diamond-cubic Ge (Fd-3m), S on Ge's site next to a vacancy of Ge, at the measured lattice, charge -2; DFT-r2SCAN (remark: such values missed their lab check; one k-point can split like atoms by about 0.3 eV); initial-state ΔEB(Ge 2p) w.r.t. perfect crystal (avg. of 2 atoms at r = 2.7 Å from defect center, lower-valued of 2 site types at this r) -0.98 eV; Ge 2p BE(defective) − BE(pristine), initial state only, single atom, higher-valued of 2 kinds of site at 2.7 Å from the defect centre -0.87 eV; initial-state Ge 2p core-level binding-energy shift relative to the perfect crystal, averaged over 3 atoms 3.1 Å from the defect center 0.41 eV; initial-state Ge 2p core-level binding-energy shift relative to the perfect crystal, averaged over 6 atoms 4.1 Å from the defect center -0.56 eV; initial-state Ge 2p core-level binding-energy shift relative to the perfect crystal, averaged over 3 atoms 5.0 Å from the defect center -0.60 eV